N1 Sc1 Ta1 [P6_3mc, No. 186] / DFT-r2SCAN / formation enthalpy -1.15 eV atom⁻¹
Ta36InSi17C18 [Cm] / DFT-r2SCAN / formation enthalpy -0.49 eV atom⁻¹
CoGa3(BO3)4 [R32] / DFT-r2SCAN / formation enthalpy -2.23 eV atom⁻¹
Cs1 Cu1 S2 Se1 Ti1 [Cmc2_1, No. 36] / r2SCAN+rVV10 / formation enthalpy -1.28 eV atom⁻¹